Calculations on Pt substituting for Au (site 3 of 3) in Pd2Au5Zn (Pbam) (1 in 20) with r²SCAN yield a cell length a of 5.725 Å, a lattice parameter b of 11.48 Å, a cell parameter along the c axis of 3.969 Å, an avg. dopant–NN distance (12 neighbors) of 2.841 Å and a relative change in mean atomic volume of -0.485 %.
With r²SCAN, we obtain for an Au_Pd center (next to 6 Ni and 6 Pd) in Co7Pd2Ni5 (P3m1) (25% Au doping) a cell length a of 2.549 Å, a cell parameter along the c axis of 28.68 Å, an avg. dopant–NN distance (12 neighbors) of 2.676 Å and a relative change in mean atomic volume of 1.227 %.
Calculations on an Ag_Pt center (next to 1 Mg and 11 Pt) in MgPt8 (I4/mmm) (1 in every 24 substituted) with r²SCAN yield a cell length a of 8.341 Å, a cell parameter along the c axis of 3.955 Å, an avg. dopant–NN distance (12 neighbors) of 2.800 Å and a relative change in mean atomic volume of 0.466 %.
Calculations on ScCu4In (F-43m) with r²SCAN yield a cell length a of 7.015 Å.
With r²SCAN, we obtain for a P_N center (next to 4 Al) in Sc2Al3N5 (Imm2) (1 in every 25 substituted) a cell length a of 3.250 Å, a lattice parameter b of 16.56 Å, a cell parameter along the c axis of 4.556 Å, an avg. dopant–NN distance (4 neighbors) of 2.252 Å and a relative change in mean atomic volume of 3.169 %.
Calculations on HfTi5N6 (P4/mmm) with r²SCAN yield a cell length a of 3.041 Å and a cell parameter along the c axis of 12.88 Å.
Calculations on a Sn_As center in BaTaRuAs2 (I-4m2) (1 in every 10 substituted) with r²SCAN yield a cell length a of 3.983 Å, a cell parameter along the c axis of 14.33 Å, an avg. dopant–NN distance (4 neighbors) of 2.726 Å and a relative change in mean atomic volume of 1.579 %.
With GGA-PBEsol, we obtain for U2Pt2In (P4/mbm) (remark: not the ground state) a cell length a of 7.693 Å, a cell parameter along the c axis of 3.572 Å, a ρ of 15.41 g/cm³, a mean nearest-neighbor separation of 2.838 Å and a smallest interatomic separation of 2.798 Å. In experiments on it, a = 7.654, c = 3.725 Å (U3Si2 type).